{"compound": "Ir5RhAl6", "space_group": "Cmmm", "system": "(010) surface, 6.3 Å film", "method": "BLYP", "electron work function [eV]": 4.48}
{"compound": "Hf-Pd compound HfPd3", "system": "(0001)-oriented film, thickness of about 12 Å, with substitution of the outermost Pd by Ag", "method": "HSE06", "electron work function [eV]": 4.81}
{"compound": "Sc-Ti-In compound ScTi3In3", "space_group": "P6_3/m", "system": "(10-11) surface, 7.8 Å thin film", "method": "HSE06", "electron work function [eV]": 3.89}
{"compound": "Ta2N", "space_group": "P-31m", "system": "(10-11) surface, 13.4 Å film", "method": "r2SCAN", "electron work function [eV]": 3.63}
{"compound": "Cr-Ni compound CrNi5", "space_group": "P-62m", "system": "(10-10) surface, 14.7 Å thin film", "method": "r2SCAN", "remark": "doubtful", "electron work function [eV]": 4.25}
{"compound": "La-Pt-In-Ga compound LaPtInGa2", "space_group": "P4/nmm", "system": "(100) surface, 4.4 Å thin film", "method": "r2SCAN", "electron work function [eV]": 3.75}
{"compound": "Ti2TaGe (titanium tantalum germanide)", "space_group": "P4/mmm", "system": "(110) surface, 11.7 Å thin film", "method": "MGGAC", "electron work function [eV]": 4.68}
{"compound": "Pd5Au", "space_group": "Cmmm", "system": "(010) surface, 11.7 Å film", "method": "WC", "electron work function [eV]": 5.12}
{"compound": "Ni-Ag-Cu-Al compound NiAgCu4Al2", "space_group": "R3m", "system": "(11-20) surface, 8.3 Å thin film", "method": "PBEsol", "electron work function [eV]": 4.84}
{"compound": "ScAgAs2 (scandium silver arsenide)", "system": "(101)-oriented film, ~11 Å thick, indexed on the ordered crystal's axes", "method": "PBEsol", "electron work function [eV]": 3.52}
{"compound": "Cu2GeSSe2", "space_group": "Imm2", "system": "(010) surface, 11.5 Å film", "method": "BLYP", "electron work function [eV]": 4.63}
{"compound": "YSc2Te4", "system": "(001) film, about 13 Å thick (on the ordered crystal's own axes), with S for the outermost Te", "method": "v2-sregTM", "electron work function [eV]": 4.55}
{"compound": "IrCo2Al", "system": "(110) film, about 7 Å thick", "method": "SOGGA", "electron work function [eV]": 4.96}
{"compound": "Mg-Sc-Zr compound Mg2Sc2Zr", "space_group": "I4/mmm", "system": "(101) surface, 9.5 Å thin film", "method": "LDA", "electron work function [eV]": 3.52}
{"compound": "CuO2Br(11-20) surface", "space_group": "R-3m", "system": "6.3 Å thin film", "method": "LDA", "electron work function [eV]": 6.06}
{"compound": "Ca2LaAg2Ge2 (calcium lanthanum silver germanide)", "system": "(11-20)-oriented film, approximately 11 Å thick, indexed in the ordered unit cell, with Cu on the outermost Ag sites", "method": "HSEsol", "electron work function [eV]": 3.19}
{"compound": "Ti4CP2N(11-20) surface", "space_group": "P-3m1", "system": "7.8 Å thin film", "method": "HSE06", "electron work function [eV]": 4.06}
{"compound": "Sr-Ca-Ag compound SrCaAg", "space_group": "I4mm", "system": "(100) surface, 9.5 Å thin film", "method": "PBEsol", "electron work function [eV]": 3.08}
{"compound": "Sc3Se (scandium selenide)", "system": "(001)-oriented film, thickness of about 8 Å, with substitution of the outermost Sc by In", "method": "AM05", "electron work function [eV]": 3.57}
{"compound": "Rh5Ge3 (rhodium germanide)", "space_group": "Pbam", "system": "(100) surface, 5.4 Å thin film", "method": "HSE06", "electron work function [eV]": 4.61}
{"compound": "TiCuAl", "space_group": "P-6m2", "system": "(11-20) surface, 6.3 Å film", "method": "PBEsol", "electron work function [eV]": 4.43}
{"compound": "Y5PdTe4 (yttrium palladium telluride)", "system": "(110)-oriented film, ~13 Å thick, indexed on the ordered crystal's axes", "method": "SG4", "electron work function [eV]": 3.27}
{"compound": "La-Co-Bi compound La3CoBi", "space_group": "I4/mcm", "system": "(100) surface, 11.2 Å thin film", "method": "HSE06", "electron work function [eV]": 2.20}
{"compound": "Sc-Co-Pd compound Sc5Co4Pd", "space_group": "P4/mmm", "system": "(110) surface, 6.5 Å thin film", "method": "r2SCAN", "electron work function [eV]": 3.94}